Calculated properties

* atomic F adsorbed on amorphous Si2N2O with 1.7 NH2, 3.4 OH and 3.4 NH per nm², coverage 0.85 per nm²: ωB97M-V//r2SCAN+rVV10 (remark: not checked against measurements; one small patch, and a learned potential made the glass; the surface is metastable, as it has a lower form; a bond of the surface opens) adsorption energy (negative if bound) -3.26 eV, binding energy relative to ½ F2 (negative = more stable than ½ F2) -2.44 eV
* ruthenium (0001) surface, bare before adsorption, with 4.0 × 10¹⁴ H atoms/cm² adsorbed, 0.76 nm² cell: r2SCAN+rVV10 (remark: from a provisional projection) average per-bond ICOHP of a 3-fold ruthenium-coordinated hydrogen adatom at an fcc site (H–Ru bonds) -1.60 eV, H–Ru bond order ⟨ICOBI⟩ for added H with 3-fold Ru coordination in an fcc hollow 0.23
* surface-bound AlHI2 on aluminum-terminated θ-CuAl2(001): r2SCAN+rVV10//rev-vdW-DF2 (remark: the same calculation in rev-vdW-DF2 missed its lab check) adsorption energy E_ads (negative = bound) -2.17 eV, formation energy with Al(s), HI(g) and H2(g) as reference states -3.62 eV
* Ru in place of one Si atom 4.9 Å below the Ni/Si-terminated NiSi(111) surface, axes b < a < c: r2SCAN+rVV10 on rescaled rev-vdW-DF2 geometries (remark: the same calculation in rev-vdW-DF2 missed its lab check on pure metals) substitution energy E_sub (Ru on the Si site, elemental solid reference states) 2.55 eV
* α-AlF3(01-12) with one added AlF3 unit, reaction Al* + 3 F* + 3 HBr(g) → AlBr3(g) + 3 HF(g) at the added Al atom (originally bonded to 5 F), 1.92 nm² cell: ωB97M-V//r2SCAN+rVV10 (remark: r2SCAN+rVV10 missed its lab check on which materials etch) ΔE_rxn per atom removed (overall reaction) 3.97 eV
* TaP [#109], isolated [110] nanowire with a diameter of 1.24 nm, made, 36 atoms per repeat, as Ta18P18, 300 K, current along the wire: RPBE on rescaled r2SCAN geometries (remark: not checked against measurements; partly reconstructed from the ideal cut; the k-mesh may miscount a channel) ballistic conductance for a Fermi level shift of -0.2 eV 5.14 G₀, ballistic conductance for a Fermi level shift of -0.1 eV 4.68 G₀, ballistic conductance for a Fermi level shift of +0.1 eV 3.76 G₀, ballistic conductance for a Fermi level shift of +0.2 eV 3.90 G₀
* gas-phase reaction AlBr3(thf) → AlBr3 + THF, thf: tetrahydrofuran: a collision-limit estimate on r2SCAN-D4//PBE0-D3(BJ) (remark: not checked against measurements) upper limit of log10 k∞ (k∞ in s⁻¹) at 200 °C 2.5, upper limit of log10 k∞ (k∞ in s⁻¹) at 300 °C 5.3, upper limit of log10 k∞ (k∞ in s⁻¹) at 400 °C 7.2
* graphite (0001), one impact of a neutral 14 eV Ar atom, incident at 60° from the normal, on a line that passes 1.74 Å from C at the top and 1.03 Å from C at the top, slab at 0 K, depths below the host's highest atom, negative above it: r2SCAN molecular dynamics (remark: one trajectory, not a mean) potential energy change at 168.2 fs 1.73 eV
* Si [#227], Mo_i at the 90° Shockley partial, Burgers vector 1/6⟨112⟩, line along ⟨110⟩, glide plane (111), core structure: glide set, with the double-period reconstruction, one defect per 15.4 Å of line: DFT (r2SCAN) shortest interatomic distance from Mo in the bulk crystal (charge state 0) 2.44 Å, Lowdin charge of Mo, bulk defect in charge state 0 0.10 e, V_rel in bulk (charge state 0) 3.0 Å3
* alpha-quartz SiO2, oxygen vacancy next to tin substituting for silicon, charge +1, spin 1/2, about C1 symmetry: hybrid DFT (HSE06) (remark: this charge is never the stable one) total oxygen spin population 0.36 electrons, total silicon spin population 0.02 electrons, total tin spin population 0.62 electrons
* the gas-phase dissociation ZrF4(thf) → ZrF3(thf) + F, thf: tetrahydrofuran: PBE0-D3(BJ)//ωB97X-D3(BJ) (remark: not checked against measurements) energy required to break the bond at T = 0 K 6.61 eV
* gaseous SiMe2Br2, name: dibromodimethylsilane: ωB97X-D3(BJ) centre-to-ligand Si–C distance 1.852 Å, centre-to-ligand Si–Br distance 2.216 Å, angle Br-Si-Br 108 deg, θ_min(Br–Si–C) 108 deg, largest angle subtended at Si by Br and C 109 deg, angle C-Si-C 114 deg
* adlayer of Cp on Sc/Si-terminated ScSi(010) (axes c < a < b), 1.6 nm² cell: rev-vdW-DF2 eΦ at an adsorbate coverage of 0.6 per nm² 3.17 eV, Bader net charge per adsorbed species (mean) at 0.6/nm² -0.72 e, eΦ at an adsorbate coverage of 1.9 per nm² 3.54 eV, Bader net charge per adsorbed species (mean) at 1.9/nm² -0.70 e, eΦ at an adsorbate coverage of 2.5 per nm² 3.69 eV, Bader net charge per adsorbed species (mean) at 2.5/nm² -0.69 e
* polar orthorhombic (Pca21) ZrO2 with Mo on 12.5% of the cation sites and compensating vacancies on 6.25% of the cation sites, stress-free, one quasi-random Zr26Mo4O64 cell, uniform polarization reversal through the tetragonal structure: DFT (r2SCAN) (remark: not checked against measurements; the tetragonal structure is distorted) ferroelectric switching energy barrier 92.5 meV per formula unit, energy of the switched state referenced to the as-built state, dopants staying on the same sites 53.9 meV per formula unit, spontaneous polarization P_s (half the switched charge along c) 38.4 μC cm⁻²
* WSi2 [I4/mmm], free-standing 0.68 nm thick (110) film, 3 atomic layers, 300 K, current along [1-10]: DFT (r2SCAN) (remark: not checked against measurements) ballistic conductance per width G/W at -0.2 eV relative to the Fermi level 8.48 G₀/nm, ballistic conductance per width G/W at -0.1 eV relative to the Fermi level 8.16 G₀/nm, ballistic conductance per width G/W at +0.1 eV relative to the Fermi level 5.10 G₀/nm, ballistic conductance per width G/W at +0.2 eV relative to the Fermi level 4.03 G₀/nm
* C2H5 adlayer on Al-terminated RuAl(100), 1.07 nm² cell: RPBE//rev-vdW-DF2 (remark: not checked against measurements; a forced packing, past saturation) mean energy of formation per adsorbate from CH4(g) and H2(g) at 10.2 per nm² 2.94 eV, mean energy of formation per adsorbate from CH4(g) and H2(g) at 11.2 per nm² 3.37 eV